DFT results

compound & case & theory & remark & result \\
\hline
a free-standing (001) film of 6 cation layers cut from monoclinic (P21/c) ZrO2 & 2×1 cell, bare, doped with 2 Gd for Zr and 1 O vacancy per 54 Å² cell, dopants in the middle layers & one-shot HSE06 on r²SCAN+rVV10 orbitals and geometries & not checked against measurements; includes the doped film's leaving its phase & solution energy with chemical potentials set by bixbyite-type Gd$_2$O$_3$ and m-ZrO$_2$ 0.187 eV per Gd \\
unsupported 6-cation-layer Hf$_{0.5}$Zr$_{0.5}$O$_2$ (001) slab cleaved from the antipolar Pbca phase & indexed on a 10.0 × 5.2 × 5.1 Å cell, Hf and Zr in alternate planes, bare, doped with 2 Gd for Hf and 1 O vacancy per 53 Å² cell, dopants in the outermost cation layer & r²SCAN+rVV10 & not checked against measurements; includes a lasting rearrangement of the host & solution energy with chemical potentials set by bixbyite-type Gd$_2$O$_3$ and m-HfO$_2$ -0.444 eV per Gd; vacuum-level step change ΔΔE_vac (doped minus undoped, dopant side minus opposite side) -0.18 eV \\